First-principles data

rhombohedral Ge2O3 (space group R-3), ultrathin sheet, layer count 1
functional: mBEEF
remark: doubtful: it includes the strain energy of another functional's geometry
ΔE_f: -1.62 eV/atom

hexagonal Mo4Ni3 (space group P6/mmm)
functional: rev-vdW-DF2
remark: doubtful: it includes the strain energy of another functional's geometry
ΔE_f: 0.01 eV/atom

tetragonal ScPd2Ni (space group P4/mmm)
functional: r²SCAN
remark: doubtful: it includes the strain energy of another functional's geometry
ΔE_f: -0.68 eV/atom

Co7Pd4Ni3 (space group P3m1)
functional: LDA
remark: doubtful: it includes the strain energy of another functional's geometry
ΔE_f: 0.11 eV/atom

TiNb5C2As2 (space group Amm2)
functional: PET-MAD-S 1.6 (machine-learned potential)
ΔE_f: -0.78 eV/atom

A15 Nb3Ga
functional: WC
ΔE_f: -0.21 eV/atom

orthorhombic Ti2Rh5Si (space group Pbam)
functional: HSE
ΔE_f: -1.11 eV/atom

Ti2STe3 (space group Pm), sheet, 1 layer
functional: r²SCAN+D3(BJ)
ΔE_f: -0.92 eV/atom

monoclinic ZnSnPSb (space group Cc)
functional: HSE
ΔE_f: -0.16 eV/atom

tetragonal CrGeO4 (space group I4_1md)
functional: LAK
remark: doubtful: it includes the strain energy of another functional's geometry
ΔE_f: -2.00 eV/atom

rhombohedral BaRh2In (space group R-3m)
functional: SevenNet-0 (machine-learned potential)
ΔE_f: -0.34 eV/atom

BiNbO4 (space group P-1)
functional: GGA-PBEsol
ΔE_f: -2.18 eV/atom

Mg6La2Ge3 (space group P-62m)
functional: LDA+SOC
remark: doubtful: it includes the strain energy of another functional's geometry
ΔE_f: -0.44 eV/atom

Zr2PdSe6 (space group C2/m)
functional: PET-OMAD-S (machine-learned potential)
ΔE_f: -0.94 eV/atom

monoclinic Ga4SiO8 (space group C2/m)
functional: BEEF-vdW
remark: doubtful: it includes the strain energy of another functional's geometry
ΔE_f: -2.00 eV/atom

orthorhombic V2MoSi (space group Ama2)
functional: OFR2
remark: doubtful: it includes the strain energy of another functional's geometry
ΔE_f: -0.49 eV/atom

orthorhombic ordered Sn0.6Si0.4 (space group Imma)
functional: PET-OMAD-S (machine-learned potential)
ΔE_f: 0.13 eV/atom

monoclinic Ti6VMoC6N2 (space group Pm)
functional: HSE
remark: doubtful: it includes the strain energy of another functional's geometry
ΔE_f: -1.07 eV/atom

monoclinic LiSO3F (space group C2/m), ultrathin sheet, layer count 1
functional: LDA
remark: doubtful: it includes the strain energy of another functional's geometry
ΔE_f: -2.09 eV/atom

CsAuSe2S (space group C2/c)
functional: LDA
remark: doubtful: it includes the strain energy of another functional's geometry
ΔE_f: -0.42 eV/atom

orthorhombic BaCaZnBi2 (space group Cmc2_1)
functional: LDA
remark: doubtful: it includes the strain energy of another functional's geometry
ΔE_f: -0.76 eV/atom

monoclinic InAlGaP2As (space group C2)
functional: r²SCAN
ΔE_f: -0.51 eV/atom

tetragonal PtPd8 (space group I4/mmm)
functional: PET-OMAD-S (machine-learned potential)
ΔE_f: -0.01 eV/atom

orthorhombic Ba3SiS3O2 (space group Cmm2)
functional: HSE
ΔE_f: -2.29 eV/atom